Crystal	Symmetry	System	Method	Remark	Result
Bi₂PdSn₃Sr₃	P6̄2m, #189	-	PBEsol	without LO-TO splitting	ω_max(Γ) 143 cm-1
IrSn₂	Fm3̄m, #225	(3 1 1) surface, d_slab = 3.8 Å	HSE06	-	vacuum work function 4.3 eV